Task: estimate the DFT-r2SCAN result for the boron-silicon pair (B(Al)–Si(Al)) in aluminum nitride (AlN) (charge +1, C1 symmetry, atom: the defect's B, with 3 N as neighbours).
Answer: highest local vibrational mode (LVM) frequency with only this atom allowed to move 780 cm-1, Einstein wavenumber along the intermediate principal axis (all other atoms fixed) 776 cm-1 and ν̃_E (softest axis, all other atoms fixed) 534 cm-1

Q: What does RPBE at r2SCAN's lattice give for the oxygen-sulfur pair (O(C)–S(C)) in cubic diamond (carbon) (charge +1, Cs symmetry, atom: the defect's O, with 2 C as neighbours)?
A: The highest local vibrational mode (LVM) frequency with only this atom allowed to move is 911 cm-1.

Q: What does DFT-r2SCAN give for the boron-calcium pair (B(Ga)–Ca(Ga)) in gallium nitride (GaN) (charge 0, Cs symmetry, atom: the defect's B, with 3 N as neighbours)?
A: The highest local vibrational mode (LVM) frequency with only this atom allowed to move is 942 cm-1, the Einstein wavenumber along the intermediate principal axis (all other atoms fixed) is 796 cm-1 and the ν̃_E (softest axis, all other atoms fixed) is 631 cm-1.